DFT results

When CrB-type ScSi is calculated with hybrid DFT (HSE06), the average DOS within approximately ±0.4 eV of the Fermi level is 0.378 states/eV per atom.

When a neutral Ba vacancy in BaFe2C2 [I4/mmm] (25-atom cell) is calculated with DFT-PBEsol, the average DOS within approximately ±0.4 eV of the Fermi level is 0.706 states/eV per atom.

We ran r2SCAN+SOC on a substitutional indium impurity at the germanium site (site 4 of 8) in rhombohedral ordered Sn$_{0.1}$Ge$_{0.8}$Si$_{0.1}$ [R3m, rhombohedral] (substitution level 1/24) and found that its average DOS within approximately ±0.4 eV of the Fermi level is 0.116 states/eV per atom.

When hexagonal Mg$_{6}$ZnIn$_{2}$ [P-62m, hexagonal] is calculated with rev-vdW-DF2, the average DOS within approximately ±0.4 eV of the Fermi level is 0.377 states/eV per atom.

When monoclinic CoPt$_{2}$Ni [Cm, monoclinic] is calculated with BEEF-vdW, the average DOS within approximately ±0.4 eV of the Fermi level is 1.264 states/eV per atom, the spin polarisation near the Fermi level is -54.29 % and the maximum site-projected spin moment is 1.936 Bohr magnetons.

We ran DFT-PBEsol on a neutral vacancy on the oxygen sublattice in antiperovskite La$_{3}$InO (cell size N$_{atoms}$ = 40) and found that its average DOS within approximately ±0.4 eV of the Fermi level is 0.787 states/eV per atom.

When a substitutional oxygen impurity at the nitrogen site (next to 6 Ta) in trigonal Ta$_{2}$Nb$_{2}$CN$_{3}$ [P-3m1, trigonal] (with 16.7% oxygen) is calculated with SOGGA, the average DOS within approximately ±0.4 eV of the Fermi level is 0.380 states/eV per atom.

When Ge substituting for Pt in Pt2In3 [P-3m1] (1 in 12) is calculated with hybrid DFT (HSE06), the average DOS within approximately ±0.4 eV of the Fermi level is 0.235 states/eV per atom.

We ran DFT-PBEsol on a neutral native vanadium interstitial in rhombohedral Mg$_{2}$VIn$_{3}$S$_{8}$ [R-3m, rhombohedral] (cell size N$_{atoms}$ = 28) (remark: doubtful) and found that its average DOS within approximately ±0.4 eV of the Fermi level is 0.320 states/eV per atom, its spin polarisation near the Fermi level is 20.05 %, its net spin magnetization integrated over the cell is 1.972 Bohr magnetons and its maximum site-projected spin moment is 1.943 Bohr magnetons.

We ran DFT (r2SCAN) on a neutral hafnium-on-ruthenium antisite in tetragonal HfRu$_{2}$FeC [P4/mmm, tetragonal] (cell size N$_{atoms}$ = 30) and found that its average DOS within approximately ±0.4 eV of the Fermi level is 0.469 states/eV per atom.

We ran HISS on a neutral vacancy on the beryllium sublattice (10-fold site) in rhombohedral Be$_{17}$Ta$_{2}$ [R-3m, rhombohedral] (cell size N$_{atoms}$ = 38) and found that its average DOS within approximately ±0.4 eV of the Fermi level is 0.153 states/eV per atom.

When CoPt3Se6 [R-3] is calculated with OFR2, the average DOS within approximately ±0.4 eV of the Fermi level is 0.460 states/eV per atom.